Computed values

| Crystal | Symmetry | System | Functional | Remark | Result | measured |
|---|---|---|---|---|---|---|
| rhombohedral potassium niobate | R3m, #160 | - | HSE06 | - | cell parameter a 5.666 Å; lattice parameter c 6.972 Å; crystal density 4.625 g/cc; mean Nb–neighbor distance (6 nearest neighbors) 2.013 Å | KNbO3 (rhombic, Amm2): density = 4.64 g/cm³ |
| Y3ZnN | P4/mmm | - | r2SCAN-L | - | average DOS within approximately ±0.4 eV of the Fermi level 0.855 states/eV per atom | - |
| Sr2FeCuO4 | C2/m | 2 + 2 superlattice | HISS | not the ground state | largest atomic spin magnetic moment 2.676 μ_B | - |
| ScCoBC | Pmm2, #25 | periodic 3/3 multilayer | rVV10 | doubtful: it includes the strain energy of another functional's geometry | E_form -0.3 eV/atom | - |